crystal  space group  case  method  remark  isotropic part of the ²⁹Si hyperfine tensor [MHz]  anisotropic ²⁹Si hyperfine constant b (A∥ = a + 2b) [MHz]
diamond cubic elemental silicon  Fd3̄m, No. 227  tantalum in an interstitial position (Taᵢ), charge +1, spin 1, about C3v symmetry, nucleus: Si with 4 Si at 2.33 to 2.44 Å and 1 Ta at 2.49 Å, 2.49 Å from the atom with the most spin, mean of 3 alike  HSE06  the ground state is unsure; sensitive to the k-mesh; the isotropic part lacks core polarization  11.2  0.85
beta-trisilicon tetranitride  -  phosphorus incorporated on the silicon sublattice (P_Si), charge -2, spin 1/2, about C1 symmetry, nucleus: Si with 4 N at 1.72 to 1.74 Å, 5.18 Å from the atom with the most spin  DD-PBE0 on HSE06 geometries  this charge is never the stable one; the isotropic part lacks core polarization  -4.79  -0.30
4H-SiC  P63mc  vacancy of C, 4H polytype, charge -1, spin 1/2, on the quasi-cubic site of C, about Cs symmetry, nucleus: Si with 3 C at 1.95 to 2.07 Å and 1 Si at 2.55 Å, 2.77 Å from the atom with the most spin  PBEsol on HSE06 geometries  rough, as it's sensitive to the k-mesh; the isotropic part lacks core polarization  -2.07  -3.24